Relaxed structures from a DFT study of Mg in place of Ti at the 180° domain wall on (100) in tetragonal BaTiO3

They can include metastable forms and reference structures, such as a clean host or a free molecule. Learned potentials proposed many of the starting structures, and made any amorphous part.

The defect with the wall at one place (Ba36MgO108Ti35, charge -2), relaxed in r2SCAN+rVV10:
180
Lattice="8.3186 0 0 0 7.8106 0 -0.0004 0 35.1627" pbc="T T T"
Ba 4.147 0.02 0.003
Ba 8.308 0.02 0.002
O 2.069 1.972 0.003
O 6.228 1.972 0.003
Ba 4.147 3.925 0.003
Ba 8.308 3.925 0.002
O 2.069 5.877 0.003
O 6.228 5.877 0.003
O 2.117 0.02 1.945
O 6.277 0.019 1.947
O 2.117 3.924 1.945
O 6.277 3.924 1.947
O 0.102 1.972 1.956
Ti 1.938 1.972 1.961
O 4.263 1.972 1.956
Ti 6.099 1.972 1.96
O 0.102 5.877 1.955
Ti 1.938 5.878 1.961
O 4.263 5.877 1.955
Ti 6.099 5.878 1.96
Ba 4.092 0.019 3.909
Ba 8.252 0.019 3.909
O 2.119 1.972 3.892
O 6.278 1.972 3.894
Ba 4.092 3.925 3.909
Ba 8.252 3.925 3.909
O 2.12 5.877 3.89
O 6.279 5.877 3.894
O 2.111 0.02 5.835
O 6.271 0.02 5.84
O 0.102 1.972 5.849
O 4.264 1.972 5.849
O 2.111 3.924 5.835
O 6.271 3.924 5.84
O 0.102 5.877 5.848
O 4.265 5.877 5.847
Ti 1.933 1.972 5.872
Ti 6.094 1.972 5.872
Ti 1.933 5.877 5.874
Ti 6.094 5.878 5.871
Ba 4.089 0.02 7.815
Ba 8.25 0.019 7.816
O 2.117 1.972 7.779
O 6.276 1.972 7.786
Ba 4.089 3.925 7.815
Ba 8.25 3.925 7.816
O 2.12 5.877 7.773
O 6.277 5.877 7.783
O 2.106 0.022 9.721
O 6.267 0.02 9.735
O 0.096 1.972 9.748
O 4.261 1.972 9.749
O 2.106 3.922 9.721
O 6.267 3.923 9.735
O 0.094 5.877 9.743
O 4.262 5.877 9.743
Ti 1.927 1.972 9.785
Ti 6.09 1.972 9.788
Ti 1.928 5.877 9.789
Ti 6.091 5.877 9.784
Ba 4.082 0.02 11.729
Ba 8.244 0.018 11.73
O 2.11 1.972 11.672
O 6.266 1.972 11.689
Ba 4.082 3.925 11.729
Ba 8.244 3.927 11.73
O 2.115 5.877 11.651
O 6.265 5.877 11.678
O 2.099 0.028 13.61
O 6.262 0.021 13.644
O 2.099 3.916 13.61
O 6.262 3.922 13.644
O 0.075 5.877 13.635
O 4.254 5.877 13.638
O 0.089 1.972 13.656
Ti 1.915 1.973 13.698
O 4.26 1.972 13.668
Ti 6.084 1.972 13.708
Ti 1.92 5.878 13.712
Ti 6.087 5.878 13.695
O 2.082 5.877 15.521
O 2.088 1.972 15.58
O 6.269 1.972 15.608
O 6.236 5.877 15.579
Ba 4.061 3.951 15.67
Ba 8.271 3.956 15.667
Ba 4.06 7.805 15.67
Ba 8.272 7.799 15.667
O 6.239 0.042 17.58
O 2.093 0.1 17.581
O 0.048 1.972 17.579
Ti 1.901 1.972 17.578
O 4.268 1.972 17.58
Ti 6.097 1.973 17.578
O 2.093 3.845 17.581
O 6.238 3.902 17.58
Mg 2.034 5.878 17.579
O 4.3 5.878 17.581
Ti 6.21 5.878 17.578
O 8.17 5.877 17.579
Ba 4.067 3.95 19.489
Ba 8.278 3.956 19.492
Ba 4.067 7.805 19.489
Ba 8.278 7.799 19.492
O 2.092 1.972 19.579
O 6.274 1.972 19.551
O 2.087 5.878 19.637
O 6.241 5.877 19.581
Ti 6.101 1.973 21.449
Ti 1.937 5.878 21.446
O 6.283 0.021 21.521
O 0.1 1.972 21.503
Ti 1.93 1.972 21.46
O 4.272 1.972 21.49
O 6.283 3.922 21.521
O 0.084 5.877 21.524
O 4.264 5.878 21.52
Ti 6.104 5.878 21.463
O 2.12 0.028 21.554
O 2.12 3.916 21.554
Ba 0 0.018 23.435
Ba 4.158 0.021 23.431
Ba 0.001 3.927 23.435
Ba 4.157 3.924 23.431
O 2.07 1.972 23.492
O 6.229 1.972 23.476
O 2.069 5.877 23.513
O 6.226 5.877 23.487
O 2.028 0.022 25.443
O 6.185 0.021 25.43
Ti 2.206 1.973 25.38
O 4.042 1.972 25.421
Ti 6.362 1.973 25.377
O 8.196 1.972 25.42
O 2.028 3.922 25.443
O 6.185 3.923 25.43
Ti 2.207 5.878 25.377
O 4.046 5.877 25.427
Ti 6.359 5.878 25.382
O 8.194 5.877 25.425
Ba 0.048 0.02 27.351
Ba 4.206 0.02 27.351
O 2.021 1.972 27.39
O 6.181 1.972 27.383
Ba 0.048 3.925 27.351
Ba 4.206 3.925 27.351
O 2.019 5.877 27.396
O 6.18 5.877 27.386
O 2.026 0.02 29.334
O 6.185 0.019 29.329
Ti 2.204 1.973 29.294
O 4.035 1.972 29.32
Ti 6.363 1.973 29.294
O 8.192 1.972 29.319
O 2.026 3.924 29.334
O 6.185 3.924 29.329
Ti 2.204 5.878 29.293
O 4.035 5.877 29.321
Ti 6.362 5.878 29.295
O 8.191 5.877 29.321
Ba 0.045 0.02 31.259
Ba 4.203 0.02 31.259
O 2.018 1.972 31.278
O 6.178 1.972 31.275
Ba 0.045 3.925 31.259
Ba 4.203 3.925 31.259
O 2.017 5.877 31.28
O 6.177 5.877 31.276
O 2.019 0.02 33.224
O 6.178 0.019 33.223
Ti 2.199 1.973 33.206
O 4.035 1.972 33.213
Ti 6.357 1.973 33.206
O 8.192 1.972 33.213
O 2.019 3.924 33.224
O 6.178 3.924 33.223
Ti 2.199 5.878 33.206
O 4.035 5.877 33.213
Ti 6.357 5.878 33.206
O 8.192 5.877 33.213
